We ran HSE06 ΔSCF on an N atom (bonded to 1 Al at 1.89 Å and 3 Ga at 1.93 to 1.98 Å; 3.2 Å from the defect's centre; 1.0 Å into the Al0.25Ga0.75N from the interface at the Ga face (0001) of GaN) at an N vacancy (charge -1; 1.0 Å into the Al0.25Ga0.75N from the interface at the Ga face (0001) of GaN) in a stack of pseudomorphic Al0.25Ga0.75N on GaN(0001) (remark: atoms' shifts narrowly missed their lab check; one small model of the interface; the alloy is an ordered stand-in; includes this model's interface dipole) and found that its N 1s CLS vs. the mean BE in the defect-free GaN interior is -0.65 eV. When an N atom (bonded to 2 C and Si, and to Hf of the surface) of intact adsorbed SiMe2(NMe2)2 on monoclinic HfO$_{2}$ with a fluorinated (001) face carrying bridging fluorine at an areal density of 7.6 nm⁻² (surface coverage 0.95 nm⁻²) is calculated with PBEsol ΔSCF on r²SCAN+rVV10 geometries (remark: not checked against measurements; one of several forms of this termination; the surface is metastable, as it has a lower form), the N 1s photoemission peak shift on the binding-energy scale, taking N coordinated to 2 C and one Si in vapor-phase SiMe2(NMe2)2 as zero is 0.90 eV.